First-principles data

Task: estimate the DFT-PBEsol result for TiW2VO8 [Cm].
Answer: N(E) within ~0.4 eV of EF 0.340 states/eV per atom, spin polarisation near the Fermi level 14.60 % and max. atomic spin moment ms 0.671 μ_B

Task: estimate the LDA (VWN) result for an atomically thin sheet of 2H-VS2 [P63/mmc] (2-layer slab).
Answer: net magnetization 0.07 μ_B/atom

Task: estimate the PBE+D3(BJ) result for WSSe [P-6m2].
Answer: cell parameter a 3.215 Å and c 24.94 Å

Task: estimate the DFT-PBEsol result for the point defect C_N (next to 2 Mo and 4 W) in ordered W0.5Mo0.5N [Pmm2] (1/16 substitution).
Answer: energy of substitution -0.06 eV

Task: estimate the DFT-PBEsol result for NaInS2 [R-3m].
Answer: total (electronic + ionic) dielectric constant 14.6

Task: estimate the DFT (LDA) result for Sr2TiRuO6 [P4/mmm].
Answer: N(E) within ~0.4 eV of EF 0.343 states/eV per atom

Q: What does DFT-PBE give for ordered PbS0.5Se0.5 [R-3m]?
A: The cell parameter a is 4.321 Å and the c is 21.21 Å.

Task: estimate the revPBE result for the (100) surface plane of SnSi2 [C2/m] (6.2 Å layer with hydrogen surface passivation).
Answer: calculated energy gap 1.12 eV

Q: What does DFT-PBE give for the (11-20) surface plane of PbCdSTe [R3m] (6.4 Å thin film)?
A: The VBM depth below vacuum is 5.05 eV.

Q: What does DFT-PBEsol give for the (10-11) surface plane of NbCo6Ge6 [P6/mmm] (3.7 Å thin film)?
A: The work function Φ is 4.72 eV.

Q: What does AM05 give for the point defect Nb_Mo in wulfenite (PbMoO4) [I41/a] (1/4 substitution)?
A: The calculated maximum gap around the Fermi energy is 2.302 eV and the calculated gap between the highest occupied and lowest unoccupied levels is 0.000 eV.

Q: What does DFT-PBEsol give for the (11-20) surface plane of GeC [R-3m] (9.8 Å thin film)?
A: The work function Φ is 4.57 eV.

Task: estimate the DFT-r2SCAN result for the (11-20) surface plane of TiV3Al2C2 [P3m1] (4.4 Å thin film).
Answer: N(E) within ~0.2 eV of EF 0.446 states/eV per atom

Q: What does DFT-PBEsol give for Co2NiAl [I4/mmm]?
A: The cell parameter a is 3.525 Å and the c is 7.033 Å.

Q: What does DFT-r2SCAN give for SnSi3Ge4 [P-43m]?
A: The average volume per atom is 23.0 Å^3/atom.

Q: What does DFT-PBE give for KCl [Pm-3m]?
A: The highest Gamma-point phonon wavenumber of the calculated cell is 135.6 cm⁻¹.

Task: estimate the DFT-r2SCAN result for the point defect C_N in TaMoN2 [P-3m1] (12.5% C-doped).
Answer: N(E) within ~0.4 eV of EF 0.337 states/eV per atom

Task: estimate the DFT-r2SCAN result for the point defect Va_In⁰ (site 3 of 4) in In4O3Te3 [P1] (30-atom supercell).
Answer: mean radial shift ⟨Δr⟩ of the defect's first neighbours (negative if inward) 0.116 Å and maximum host-atom displacement Δr_max 1.341 Å

Q: What does HSE06@PBE give for the (010) surface plane of ordered Hf0.5Zr0.5O2 [Pc] (15.2 Å thin film)?
A: The VBM depth below vacuum is 8.20 eV.

Q: What does DFT-PBE give for a neutral As vacancy in K2GeAs2 [Ibam] (30-atom cell, from the pure elements)?
A: The formation energy is 1.40 eV.

Task: estimate the rev-vdW-DF2 result for a neutral B vacancy in YNi2B2C [I4/mmm] (30-atom cell).
Answer: N(E) within ~0.4 eV of EF 0.322 states/eV per atom

Task: estimate the DFT-PBEsol result for TiW2 [Fmmm] (remark: doubtful: it includes the strain energy of another functional's geometry).
Answer: formation energy per atom -0.02 eV per atom

Task: estimate the DFT-PBEsol result for ordered In0.75Ga0.25Sb [P-43m].
Answer: incompressibility 45 GPa

Q: What does DFT-r2SCAN give for the point defect O_i⁰ in delta3-MoN (N-rich environment, 32 atoms per supercell) (remark: doubtful: it includes the strain energy of another functional's geometry)?
A: The formation energy is 4.22 eV.